DFT results

At the HSE06 on r2SCAN geometries level, an In atom (with a share of the trapped electrons; neighbours O at 2.15, 2.20, 2.26, 2.37 and 2.51 Å; nearest metal Ga at 2.81 Å; 1.71 Å from the defect) at an O vacancy with one H 2.6 Å away (charge -1; as H on metal; the missing O was bonded to 3 In and 1 Zn; the metals nearest to the vacant site are Ga at 1.7 Å, In at 1.7 Å, In at 2.5 Å, In at 2.9 Å and Zn at 3.2 Å) in amorphous In-Ga-Zn oxide (In:Ga:Zn = 4:1:1) (remark: such values missed their lab check, which had only other elements; a learned potential made the glass; metals trap two of the electrons, and in HSE06 such forms are almost never as stable as charge +1) shows a quadrupole coupling C_Q of ¹¹⁵In of -205 MHz and a field-gradient asymmetry η of 0.31.
At the DFT (r2SCAN) level, an In atom (bonded to 6 O at 2.07 to 2.38 Å) (the higher in coupling of 2 such) in a-In-Zn-O (cation ratio In:Zn = 2:1) (defect-free, melt-quenched sample 7) (remark: such values missed their lab check, which had only other elements; a learned potential made the glass; the sign means little, as η is near 1) shows a quadrupole coupling C_Q of ¹¹⁵In of 247 MHz and a field-gradient asymmetry η of 0.97.
According to HSE06 on r2SCAN geometries, an In atom (bonded to 6 O; 3.64 Å from the defect) at an O vacancy holding one H (charge +1; as H on metal; the missing O was bonded to 1 In, 1 Ga and 1 Zn; nearest metals Ga at 1.8 Å, In at 2.1 Å, Zn at 2.3 Å, Ga at 3.1 Å and In at 3.7 Å) in amorphous oxide with a metal composition of In:Ga:Zn = 3:2:1 (remark: such values missed their lab check, which had only other elements; a learned potential made the glass) has a quadrupole coupling C_Q of ¹¹⁵In of -95 MHz.
At the DFT (r2SCAN) level, an In atom (bonded to 5 O; 2.63 Å from the defect) at an O vacancy (charge +2; the missing O was bonded to 2 In and 1 Ga; nearest metals Ga at 2.0 Å, In at 2.2 Å, In at 2.6 Å, In at 3.0 Å and Ga at 3.4 Å) in a-In-Ga-O (cation ratio In:Ga = 2:1) (remark: such values missed their lab check, which had only other elements; a learned potential made the glass; the sign means little, as η is near 1) shows a quadrupole coupling C_Q of ¹¹⁵In of -371 MHz and a field-gradient asymmetry η of 0.98.
According to LAK on r2SCAN geometries, an In atom (bonded to 4 O and 1 H; to 6 O without the defect; 1.91 Å from the defect) at an O vacancy holding one H (charge +1; as H on metal; the missing O was bonded to 4 In; nearest metals In at 2.0 Å, In at 2.3 Å, In at 2.5 Å, In at 2.9 Å and Zn at 3.4 Å) in amorphous In-Zn oxide (In:Zn = 5:1) (remark: such values missed their lab check, which had only other elements; a learned potential made the glass) has a quadrupole coupling C_Q of ¹¹⁵In of 138 MHz.
According to HSE06 on r2SCAN geometries, an In atom (bonded to 4 O; to 5 O without the defect; 2.32 Å from the defect) at an O vacancy (charge 0; the missing O was bonded to 4 In; nearest metals In at 1.8 Å, In at 1.9 Å, In at 2.3 Å, In at 2.8 Å and Zn at 3.8 Å) in amorphous In-Ga-Zn oxide (In:Ga:Zn = 3:1:1) (remark: such values missed their lab check, which had only other elements; a learned potential made the glass; the structure isn't a minimum in HSE06; includes a lasting rearrangement of the glass) has a quadrupole coupling C_Q of ¹¹⁵In of -323 MHz.
According to HSE06 on r2SCAN geometries, an In atom (bonded to 6 O; to 5 O without the defect; 2.54 Å from the defect) at interstitial H (charge -1; as a hydroxyl; nearest metals In at 2.4 Å, In at 2.5 Å, In at 2.7 Å, In at 2.9 Å and In at 2.9 Å) in a-In2O3 (remark: such values missed their lab check, which had only other elements; a learned potential made the glass; it may ionize in a larger cell; metals trap two of the electrons, and in HSE06 such forms are almost never as stable as charge +1; includes a lasting rearrangement of the glass) has a quadrupole coupling C_Q of ¹¹⁵In of 286 MHz.